Calculated properties

Fr2AgGaF6 (Fm-3m), +1.5% biaxial strain in the (111) plane
functional: PET-MAD-S 1.6 (machine-learned potential)
lowest optical phonon at the zone centre (negative if imaginary): 60.96 cm⁻¹

monoclinic PtSi3C3Sn (Pm, monoclinic)
functional: PET-OMAD-S (machine-learned potential)
remark: without LO-TO splitting
highest zone-center phonon: 758 cm-1

orthorhombic Mg2La3Sn (Cmmm, orthorhombic)
functional: r2SCAN
formation energy: -0.40 eV/atom

rhombohedral ordered Mg0.2Hg0.8S0.6Te0.4 (R3m, rhombohedral)
functional: PET-MAD-S 1.6 (machine-learned potential)
formation energy: -0.36 eV/atom

rhombohedral ordered Mg0.5Cd0.5S (R3m, rhombohedral), +1% uniaxial strain along [0001]
functional: r2SCAN
energy relative to the unstrained cell: 0.500 meV/atom
uniaxial stress, positive in tension: 0.755 GPa

tetragonal LaLuV2O8 (I-4m2, tetragonal), +1% biaxial strain in the (001) plane, other dimensions held
functional: r2SCAN
calculated band gap: 3.38 eV

monoclinic ordered SrPb2Sb1.5As0.5 (Cm, monoclinic)
functional: PBEsol
volume: 32.7 Å³/atom

trigonal Pb3SeTe2 (P-3m1, trigonal)
functional: PBEsol
bulk modulus: 47 GPa

tetragonal Zn2PtAg (P4/mmm, tetragonal)
functional: optB88-vdW
calculated band gap: 0.00 eV

tetragonal Na2SrMgBi2 (P-4m2, tetragonal)
functional: AM05
lowest optical phonon at the zone centre (negative if imaginary): 36.52 cm⁻¹

trigonal TaPd2P2 (P-3m1, trigonal)
functional: PBEsol
formation energy: -0.52 eV/atom

monoclinic Ge6S5Te (C2/m, monoclinic)
functional: HSE06
calculated band gap: 0.30 eV

hexagonal MgPd5 (P-62m, hexagonal), on the lattice of RuPd5
functional: TM
density of states within about 0.2 eV of the Fermi level: 1.242 states/eV per atom

AgHg2BS4 (Pmn21)
functional: PBEsol
bulk modulus: 72 GPa

rhombohedral Li7TaO6 (R3, rhombohedral), +2.4% biaxial strain in the (0001) plane
functional: PBEsol
energy relative to the unstrained cell: 5.553 meV/atom
mean in-plane stress, positive in tension: 3.900 GPa

orthorhombic Ti5Te (Cmmm, orthorhombic), at 4 GPa
functional: SG4
density of states within about 0.2 eV of the Fermi level: 1.311 states/eV per atom